Q: What does vdW-DF2 give for Zr_Sr in Pt9Ca2Sr (space group R-3m, no. 166) (1 in 4)?
A: The electronic density of states near the Fermi level (within about 0.4 eV) is 0.606 states/eV per atom.

Task: estimate the HSE06 result for Zn_Pt in PtRh2Mg6 (space group P-3m1, no. 164) (1 in 4).
Answer: electronic density of states near the Fermi level (within about 0.4 eV) 0.311 states/eV per atom

Task: estimate the HSE06 result for V_Ti^{0} (site 3 of 3) in InIr4Ti3 (space group P4/mmm, no. 123) (32-atom cell).
Answer: electronic density of states near the Fermi level (within about 0.4 eV) 0.316 states/eV per atom

Q: What does BEEF-vdW give for V_Ti^{0} (next to 12 Ti) in AlTi7 (space group Fm-3m, no. 225) (32-atom cell)?
A: The electronic density of states near the Fermi level (within about 0.4 eV) is 1.486 states/eV per atom.

Q: What does r²SCAN give for Zr_Y in ScYB4 (space group P6/mmm, no. 191) (1 in 9)?
A: The electronic density of states near the Fermi level (within about 0.4 eV) is 0.281 states/eV per atom.

Q: What does rev-vdW-DF2 give for V_Ca^{0} in Sn4Pt3RhCa2 (space group P-4m2, no. 115) (30-atom cell)?
A: The electronic density of states near the Fermi level (within about 0.4 eV) is 0.481 states/eV per atom.

Task: estimate the MS-PBEl result for Ti_Zr in InFe2Zr2 (space group P4/mbm, no. 127) (1 in 12) (remark: doubtful).
Answer: electronic density of states near the Fermi level (within about 0.4 eV) 0.726 states/eV per atom, degree of spin polarisation around E_F -5.89 %, net magnetic moment of the simulation cell (spin only) 18.84 μ_B and maximum site-projected spin moment 2.137 μ_B

Q: What does HSE06 give for Ca3N (space group P63/mcm, no. 193)?
A: The electronic density of states near the Fermi level (within about 0.4 eV) is 0.394 states/eV per atom.

Task: estimate the LDA result for a neutral Te-on-S antisite (site 2 of 2) in Hf3S2SeTe3 (space group Cm) (27-atom cell).
Answer: electronic density of states near the Fermi level (within about 0.4 eV) 0.216 states/eV per atom

Task: estimate the HSE06 result for Cu substituting for Ag in RhPtAg (space group P4/nmm) (25% Cu).
Answer: electronic density of states near the Fermi level (within about 0.4 eV) 0.579 states/eV per atom

Task: estimate the r²SCAN result for Li_Au in Sn4AuNi2 (space group R-3m, no. 166) (1 in 4).
Answer: electronic density of states near the Fermi level (within about 0.4 eV) 0.353 states/eV per atom

Task: estimate the HSE06 result for Si_Au^{0} in In2AuBaSi (space group I4mm, no. 107) (25-atom cell).
Answer: electronic density of states near the Fermi level (within about 0.4 eV) 0.271 states/eV per atom